Relaxed structures from a DFT study of atomic Br adsorbed on Si-terminated NbSi2(10-12) precovered with 6.5 Br per nm²

They can include metastable forms and reference structures, such as a clean host or a free molecule. Learned potentials proposed many of the starting structures, and made any amorphous part.

A slab (Br11Nb27Si60), relaxed in rev-vdW-DF2 with the first 45 atoms held:
98
Lattice="14.3393 0 0 -4.658 10.7008 0 0 0 22.5" pbc="T T F"
Si 10.837 1.617 6
Si 6.56 2.243 6.037
Si -0.275 5.184 6
Si 9.787 5.81 6.037
Si 2.952 8.751 6
Si -1.325 9.377 6.037
Si 13.782 0.504 6.487
Si 2.67 4.071 6.487
Si 5.897 7.638 6.487
Nb 8.364 0.541 6.881
Si 4.105 1.081 6.863
Nb 11.592 4.108 6.881
Si 7.332 4.648 6.863
Nb 0.479 7.674 6.881
Si 10.559 8.215 6.863
Nb 0.284 2.986 7.313
Nb 3.511 6.553 7.313
Nb 6.738 10.12 7.313
Nb 1.702 0.082 7.744
Nb 4.929 3.648 7.744
Nb 8.156 7.215 7.744
Si 9.119 3.031 7.763
Si -1.993 6.598 7.763
Si 1.234 10.165 7.763
Si 12.238 1.901 8.138
Si 1.126 5.468 8.138
Si 4.353 9.035 8.138
Si 6.803 2.023 8.588
Si 2.526 2.649 8.626
Si 10.03 5.59 8.588
Si 5.753 6.216 8.626
Si -1.082 9.157 8.588
Si 8.981 9.783 8.626
Si 9.748 0.911 9.076
Si -1.364 4.478 9.076
Si 1.863 8.045 9.076
Nb 4.331 0.947 9.47
Si 0.071 1.487 9.451
Nb 7.558 4.514 9.47
Si 3.298 5.054 9.451
Nb 10.785 8.081 9.47
Si 6.525 8.621 9.451
Nb 10.589 3.393 9.901
Nb -0.523 6.96 9.901
Nb 2.704 10.526 9.901
Nb 12.01 0.496 10.288
Si 5.082 3.457 10.349
Nb 0.887 4.056 10.264
Si 8.3 6.995 10.323
Nb 4.129 7.642 10.341
Si -2.785 10.574 10.321
Si 8.223 2.276 10.719
Si 11.428 5.86 10.701
Si 0.286 9.438 10.682
Si 12.833 3.068 11.138
Si 4.98 10.245 11.122
Si 2.708 2.419 11.228
Si 1.741 6.63 11.195
Si 9.182 9.555 11.188
Si 5.897 6.005 11.342
Si -2.173 8.46 11.739
Si 5.717 1.332 11.797
Si 8.943 4.887 11.773
Nb 0.273 1.393 11.98
Nb 3.456 4.912 12.036
Nb 6.814 8.559 11.954
Si 2.418 8.971 12.022
Si 10.469 1.865 12.132
Si -0.69 5.401 12.154
Nb 3.342 0.211 12.443
Nb 9.794 7.361 12.4
Nb 6.59 3.735 12.454
Nb 11.216 4.363 12.837
Nb 0.058 7.94 12.817
Si 12.329 0.385 12.873
Nb 8.054 0.719 12.858
Si 1.074 3.779 12.863
Si 4.516 8.464 12.989
Si -3.686 9.904 13.093
Si 4.187 2.777 13.236
Si 7.463 6.341 13.257
Si 8.883 3.084 13.511
Si -2.263 6.686 13.494
Si 1.001 10.216 13.512
Si 13.117 2.79 13.751
Si 1.409 5.96 13.834
Si 5.631 10.405 13.945
Br 3.962 6.439 14.333
Br 3.022 1.404 14.905
Br 9.688 8.76 14.878
Br 5.804 3.497 15.054
Br 6.939 0.183 15.341
Br 10.05 3.955 15.332
Br -1.206 7.757 15.292
Br 7.278 6.486 15.545
Br -0.896 2.117 15.916
Br 1.243 5.178 16.005
Br 5.945 10.092 16.165

A slab (Br11Nb27Si60), relaxed in rev-vdW-DF2 with the first 45 atoms held:
98
Lattice="14.3393 0 0 -4.658 10.7008 0 0 0 22.5" pbc="T T F"
Si 10.837 1.617 6
Si 6.56 2.243 6.037
Si -0.275 5.184 6
Si 9.787 5.81 6.037
Si 2.952 8.751 6
Si -1.325 9.377 6.037
Si 13.782 0.504 6.487
Si 2.67 4.071 6.487
Si 5.897 7.638 6.487
Nb 8.364 0.541 6.881
Si 4.105 1.081 6.863
Nb 11.592 4.108 6.881
Si 7.332 4.648 6.863
Nb 0.479 7.674 6.881
Si 10.559 8.215 6.863
Nb 0.284 2.986 7.313
Nb 3.511 6.553 7.313
Nb 6.738 10.12 7.313
Nb 1.702 0.082 7.744
Nb 4.929 3.648 7.744
Nb 8.156 7.215 7.744
Si 9.119 3.031 7.763
Si -1.993 6.598 7.763
Si 1.234 10.165 7.763
Si 12.238 1.901 8.138
Si 1.126 5.468 8.138
Si 4.353 9.035 8.138
Si 6.803 2.023 8.588
Si 2.526 2.649 8.626
Si 10.03 5.59 8.588
Si 5.753 6.216 8.626
Si -1.082 9.157 8.588
Si 8.981 9.783 8.626
Si 9.748 0.911 9.076
Si -1.364 4.478 9.076
Si 1.863 8.045 9.076
Nb 4.331 0.947 9.47
Si 0.071 1.487 9.451
Nb 7.558 4.514 9.47
Si 3.298 5.054 9.451
Nb 10.785 8.081 9.47
Si 6.525 8.621 9.451
Nb 10.589 3.393 9.901
Nb -0.523 6.96 9.901
Nb 2.704 10.526 9.901
Nb 11.998 0.527 10.337
Si 5.085 3.428 10.323
Nb 0.903 4.054 10.307
Si 8.313 6.999 10.349
Nb 4.116 7.628 10.275
Si -2.79 10.585 10.283
Si 8.157 2.299 10.681
Si 11.448 5.829 10.718
Si 0.337 9.432 10.69
Si 12.877 3.092 11.107
Si 1.731 6.63 11.138
Si 2.756 2.457 11.24
Si 5.919 5.984 11.212
Si 9.02 9.505 11.188
Si 4.955 10.208 11.202
Si 5.707 1.324 11.722
Si -2.084 8.365 11.679
Si 8.952 4.867 11.784
Nb 0.39 1.434 12.043
Si 10.284 1.839 12.019
Nb 3.517 4.952 11.993
Nb 6.672 8.505 12.042
Si -0.634 5.438 12.126
Si 2.526 8.972 12.189
Nb 3.317 0.193 12.36
Nb 6.561 3.784 12.409
Nb 9.81 7.28 12.506
Nb 7.924 0.809 12.83
Nb 0.113 7.939 12.824
Si 1.217 4 12.907
Nb 11.274 4.287 12.86
Si 4.322 7.325 12.871
Si -3.67 9.709 12.857
Si 12.38 1.34 12.983
Si 7.4 6.326 13.124
Si 4.215 2.721 13.261
Si 8.869 3.079 13.517
Si -2.215 6.643 13.514
Si 0.902 10.29 13.51
Si 2.013 6.397 13.755
Si 4.618 9.514 13.817
Si -0.846 3.319 13.93
Br 7.29 10.044 14.322
Br 1.618 0.565 14.55
Br 6.516 5.093 14.907
Br 9.468 7.509 15.165
Br 6.691 0.568 15.299
Br 10.113 3.871 15.325
Br -1.098 7.61 15.316
Br 3.881 2.788 15.542
Br 2.221 5.97 15.982
Br 4.572 8.798 16.011
Br -0.544 2.961 16.155

A slab (Br11Nb27Si60), relaxed in rev-vdW-DF2 with the first 45 atoms held:
98
Lattice="14.3393 0 0 -4.658 10.7008 0 0 0 22.5" pbc="T T F"
Si 10.837 1.617 6
Si 6.56 2.243 6.037
Si -0.275 5.184 6
Si 9.787 5.81 6.037
Si 2.952 8.751 6
Si -1.325 9.377 6.037
Si 13.782 0.504 6.487
Si 2.67 4.071 6.487
Si 5.897 7.638 6.487
Nb 8.364 0.541 6.881
Si 4.105 1.081 6.863
Nb 11.592 4.108 6.881
Si 7.332 4.648 6.863
Nb 0.479 7.674 6.881
Si 10.559 8.215 6.863
Nb 0.284 2.986 7.313
Nb 3.511 6.553 7.313
Nb 6.738 10.12 7.313
Nb 1.702 0.082 7.744
Nb 4.929 3.648 7.744
Nb 8.156 7.215 7.744
Si 9.119 3.031 7.763
Si -1.993 6.598 7.763
Si 1.234 10.165 7.763
Si 12.238 1.901 8.138
Si 1.126 5.468 8.138
Si 4.353 9.035 8.138
Si 6.803 2.023 8.588
Si 2.526 2.649 8.626
Si 10.03 5.59 8.588
Si 5.753 6.216 8.626
Si -1.082 9.157 8.588
Si 8.981 9.783 8.626
Si 9.748 0.911 9.076
Si -1.364 4.478 9.076
Si 1.863 8.045 9.076
Nb 4.331 0.947 9.47
Si 0.071 1.487 9.451
Nb 7.558 4.514 9.47
Si 3.298 5.054 9.451
Nb 10.785 8.081 9.47
Si 6.525 8.621 9.451
Nb 10.589 3.393 9.901
Nb -0.523 6.96 9.901
Nb 2.704 10.526 9.901
Nb 12.008 0.49 10.283
Si 5.064 3.416 10.31
Nb 0.895 4.081 10.341
Si 8.327 7.031 10.319
Nb 4.126 7.634 10.295
Si -2.812 10.579 10.347
Si 8.212 2.288 10.685
Si 11.401 5.87 10.678
Si 0.334 9.408 10.711
Si 1.748 6.687 11.123
Si 4.97 10.174 11.131
Si 12.846 3.063 11.213
Si 5.901 5.951 11.153
Si 9.217 9.605 11.247
Si 2.664 2.423 11.256
Si 5.732 1.307 11.735
Si 8.97 4.853 11.703
Si -2.147 8.462 11.77
Nb 0.254 1.367 12.026
Nb 3.551 4.989 11.962
Si -0.847 5.43 12.036
Si 10.411 1.853 12.142
Nb 6.775 8.521 12.099
Si 2.6 8.99 12.121
Nb 3.388 0.197 12.401
Nb 6.567 3.75 12.377
Nb 9.765 7.36 12.426
Nb 7.991 0.796 12.819
Nb 11.162 4.393 12.829
Si 12.175 0.311 12.877
Si 4.447 7.521 12.899
Nb 0.154 7.866 12.868
Si 1.248 4.922 12.974
Si 7.387 6.185 13.002
Si 4.235 2.769 13.073
Si -3.587 9.894 13.29
Si 8.838 3.117 13.496
Si -2.295 6.708 13.547
Si 1.034 10.2 13.482
Si 5.243 10.014 13.763
Si 12.496 2.446 13.908
Si 2.408 6.826 13.943
Br 0.66 2.928 14.345
Br 8.22 8.197 14.491
Br 3.583 1.514 14.932
Br 6.343 5.098 14.861
Br 6.88 0.345 15.323
Br 9.838 4.243 15.287
Br -0.955 7.408 15.338
Br -3.578 9.932 15.612
Br 5.408 9.45 15.984
Br 12.309 1.738 16.092
Br 2.738 6.346 16.142

A slab (Br11Nb27Si60), relaxed in rev-vdW-DF2 with the first 45 atoms held:
98
Lattice="14.3393 0 0 -4.658 10.7008 0 0 0 22.5" pbc="T T F"
Si 10.837 1.617 6
Si 6.56 2.243 6.037
Si -0.275 5.184 6
Si 9.787 5.81 6.037
Si 2.952 8.751 6
Si -1.325 9.377 6.037
Si 13.782 0.504 6.487
Si 2.67 4.071 6.487
Si 5.897 7.638 6.487
Nb 8.364 0.541 6.881
Si 4.105 1.081 6.863
Nb 11.592 4.108 6.881
Si 7.332 4.648 6.863
Nb 0.479 7.674 6.881
Si 10.559 8.215 6.863
Nb 0.284 2.986 7.313
Nb 3.511 6.553 7.313
Nb 6.738 10.12 7.313
Nb 1.702 0.082 7.744
Nb 4.929 3.648 7.744
Nb 8.156 7.215 7.744
Si 9.119 3.031 7.763
Si -1.993 6.598 7.763
Si 1.234 10.165 7.763
Si 12.238 1.901 8.138
Si 1.126 5.468 8.138
Si 4.353 9.035 8.138
Si 6.803 2.023 8.588
Si 2.526 2.649 8.626
Si 10.03 5.59 8.588
Si 5.753 6.216 8.626
Si -1.082 9.157 8.588
Si 8.981 9.783 8.626
Si 9.748 0.911 9.076
Si -1.364 4.478 9.076
Si 1.863 8.045 9.076
Nb 4.331 0.947 9.47
Si 0.071 1.487 9.451
Nb 7.558 4.514 9.47
Si 3.298 5.054 9.451
Nb 10.785 8.081 9.47
Si 6.525 8.621 9.451
Nb 10.589 3.393 9.901
Nb -0.523 6.96 9.901
Nb 2.704 10.526 9.901
Nb 12.002 0.492 10.274
Si 5.085 3.436 10.31
Nb 0.89 4.086 10.341
Si 8.314 6.994 10.325
Nb 4.131 7.625 10.295
Si -2.79 10.581 10.354
Si 8.206 2.298 10.701
Si 11.388 5.865 10.684
Si 0.337 9.407 10.721
Si 1.752 6.681 11.123
Si 4.958 10.191 11.135
Si 2.627 2.393 11.214
Si 12.842 3.074 11.2
Si 9.15 9.553 11.216
Si 5.959 5.997 11.263
Si 8.923 4.889 11.745
Si 5.732 1.289 11.754
Si -2.152 8.448 11.791
Nb 3.578 4.988 11.942
Nb 0.228 1.374 12.036
Si -0.818 5.403 12.027
Nb 6.746 8.512 11.987
Si 2.596 8.989 12.12
Si 10.416 1.834 12.185
Nb 6.546 3.752 12.416
Nb 9.796 7.351 12.411
Nb 3.358 0.176 12.522
Nb 7.998 0.782 12.821
Nb 11.157 4.373 12.831
Si 12.208 0.194 12.868
Si 4.455 7.508 12.895
Nb 0.167 7.857 12.857
Si 1.284 4.872 12.985
Si 4.209 2.724 13.061
Si -3.702 9.899 13.127
Si 7.425 6.292 13.274
Si 8.806 3.129 13.518
Si -2.23 6.65 13.515
Si 1.027 10.194 13.511
Si 5.245 9.937 13.744
Si 12.519 2.384 13.823
Si 2.4 6.803 13.94
Br 0.826 2.888 14.341
Br 9.747 8.664 14.906
Br 5.345 3.463 14.989
Br 3.029 0.356 15.17
Br 6.883 0.286 15.33
Br 9.923 4.133 15.301
Br -0.983 7.426 15.329
Br 7.097 6.361 15.539
Br 12.448 1.651 16.011
Br 5.482 9.521 15.97
Br 2.753 6.401 16.143

A slab (Br11Nb27Si60), relaxed in rev-vdW-DF2 with the first 45 atoms held:
98
Lattice="14.3393 0 0 -4.658 10.7008 0 0 0 22.5" pbc="T T F"
Si 10.837 1.617 6
Si 6.56 2.243 6.037
Si -0.275 5.184 6
Si 9.787 5.81 6.037
Si 2.952 8.751 6
Si -1.325 9.377 6.037
Si 13.782 0.504 6.487
Si 2.67 4.071 6.487
Si 5.897 7.638 6.487
Nb 8.364 0.541 6.881
Si 4.105 1.081 6.863
Nb 11.592 4.108 6.881
Si 7.332 4.648 6.863
Nb 0.479 7.674 6.881
Si 10.559 8.215 6.863
Nb 0.284 2.986 7.313
Nb 3.511 6.553 7.313
Nb 6.738 10.12 7.313
Nb 1.702 0.082 7.744
Nb 4.929 3.648 7.744
Nb 8.156 7.215 7.744
Si 9.119 3.031 7.763
Si -1.993 6.598 7.763
Si 1.234 10.165 7.763
Si 12.238 1.901 8.138
Si 1.126 5.468 8.138
Si 4.353 9.035 8.138
Si 6.803 2.023 8.588
Si 2.526 2.649 8.626
Si 10.03 5.59 8.588
Si 5.753 6.216 8.626
Si -1.082 9.157 8.588
Si 8.981 9.783 8.626
Si 9.748 0.911 9.076
Si -1.364 4.478 9.076
Si 1.863 8.045 9.076
Nb 4.331 0.947 9.47
Si 0.071 1.487 9.451
Nb 7.558 4.514 9.47
Si 3.298 5.054 9.451
Nb 10.785 8.081 9.47
Si 6.525 8.621 9.451
Nb 10.589 3.393 9.901
Nb -0.523 6.96 9.901
Nb 2.704 10.526 9.901
Nb 12.002 0.492 10.274
Si 5.085 3.436 10.31
Nb 0.89 4.086 10.341
Si 8.315 6.994 10.325
Nb 4.131 7.625 10.295
Si -2.791 10.581 10.354
Si 8.206 2.297 10.701
Si 11.388 5.866 10.684
Si 0.337 9.407 10.721
Si 1.752 6.679 11.123
Si 4.958 10.192 11.134
Si 2.627 2.392 11.214
Si 12.842 3.075 11.2
Si 9.149 9.553 11.217
Si 5.959 5.997 11.262
Si 8.923 4.889 11.745
Si 5.732 1.289 11.754
Si -2.153 8.448 11.791
Nb 3.578 4.988 11.942
Nb 0.227 1.375 12.037
Si -0.818 5.403 12.028
Nb 6.745 8.512 11.987
Si 2.597 8.987 12.12
Si 10.415 1.833 12.186
Nb 6.546 3.752 12.416
Nb 9.795 7.351 12.411
Nb 3.358 0.176 12.521
Nb 7.997 0.781 12.821
Nb 11.156 4.373 12.831
Si 12.207 0.193 12.868
Si 4.455 7.501 12.894
Nb 0.167 7.858 12.856
Si 1.282 4.863 12.984
Si 4.209 2.724 13.061
Si -3.702 9.9 13.127
Si 7.426 6.292 13.273
Si 8.806 3.128 13.518
Si -2.231 6.65 13.515
Si 1.026 10.193 13.51
Si 5.235 9.927 13.743
Si 12.518 2.381 13.822
Si 2.398 6.794 13.936
Br 0.827 2.887 14.341
Br 9.747 8.664 14.905
Br 5.345 3.461 14.99
Br 3.03 0.352 15.17
Br 6.882 0.286 15.329
Br 9.921 4.133 15.3
Br -0.982 7.426 15.328
Br 7.097 6.362 15.537
Br 12.445 1.651 16.01
Br 5.475 9.519 15.969
Br 2.751 6.384 16.138

A slab (Br10Nb27Si60), relaxed in rev-vdW-DF2 with the first 45 atoms held:
97
Lattice="14.3393 0 0 -4.658 10.7008 0 0 0 22.5" pbc="T T F"
Si 10.837 1.617 6
Si 6.56 2.243 6.037
Si -0.275 5.184 6
Si 9.787 5.81 6.037
Si 2.952 8.751 6
Si -1.325 9.377 6.037
Si 13.782 0.504 6.487
Si 2.67 4.071 6.487
Si 5.897 7.638 6.487
Nb 8.364 0.541 6.881
Si 4.105 1.081 6.863
Nb 11.592 4.108 6.881
Si 7.332 4.648 6.863
Nb 0.479 7.674 6.881
Si 10.559 8.215 6.863
Nb 0.284 2.986 7.313
Nb 3.511 6.553 7.313
Nb 6.738 10.12 7.313
Nb 1.702 0.082 7.744
Nb 4.929 3.648 7.744
Nb 8.156 7.215 7.744
Si 9.119 3.031 7.763
Si -1.993 6.598 7.763
Si 1.234 10.165 7.763
Si 12.238 1.901 8.138
Si 1.126 5.468 8.138
Si 4.353 9.035 8.138
Si 6.803 2.023 8.588
Si 2.526 2.649 8.626
Si 10.03 5.59 8.588
Si 5.753 6.216 8.626
Si -1.082 9.157 8.588
Si 8.981 9.783 8.626
Si 9.748 0.911 9.076
Si -1.364 4.478 9.076
Si 1.863 8.045 9.076
Nb 4.331 0.947 9.47
Si 0.071 1.487 9.451
Nb 7.558 4.514 9.47
Si 3.298 5.054 9.451
Nb 10.785 8.081 9.47
Si 6.525 8.621 9.451
Nb 10.589 3.393 9.901
Nb -0.523 6.96 9.901
Nb 2.704 10.526 9.901
Nb 12.015 0.495 10.289
Si 5.083 3.449 10.35
Nb 0.896 4.06 10.272
Si 8.304 6.99 10.326
Nb 4.125 7.645 10.34
Si -2.789 10.569 10.324
Si 8.222 2.277 10.72
Si 11.435 5.867 10.705
Si 0.277 9.441 10.686
Si 12.843 3.067 11.136
Si 4.983 10.25 11.118
Si 2.716 2.433 11.239
Si 1.734 6.638 11.199
Si 9.187 9.552 11.205
Si 5.899 5.987 11.268
Si -2.178 8.461 11.743
Si 5.743 1.32 11.773
Si 8.966 4.883 11.753
Nb 0.282 1.388 11.986
Nb 3.464 4.948 12.035
Nb 6.796 8.56 11.963
Si 2.407 8.977 12.012
Si 10.492 1.856 12.106
Si -0.686 5.399 12.157
Nb 3.349 0.226 12.435
Nb 6.617 3.751 12.441
Nb 9.798 7.352 12.423
Nb 11.234 4.354 12.841
Nb 0.05 7.949 12.824
Si 12.333 0.383 12.88
Nb 8.055 0.727 12.87
Si 1.094 3.769 12.869
Si 4.494 8.47 12.975
Si 4.244 2.78 13.143
Si 7.459 6.337 13.097
Si -3.681 9.909 13.129
Si 8.941 3.057 13.491
Si -2.262 6.684 13.499
Si 1.002 10.224 13.511
Si -1.205 2.776 13.749
Si 1.368 5.943 13.828
Si 5.638 10.384 13.943
Br 3.906 6.533 14.359
Br 3.318 1.533 14.936
Br 9.637 8.713 14.903
Br 6.802 5.016 14.967
Br 6.89 0.315 15.345
Br -1.215 7.763 15.301
Br 10.151 3.861 15.351
Br -0.861 2.09 15.913
Br 1.228 5.19 16.015
Br 5.97 9.889 16.139
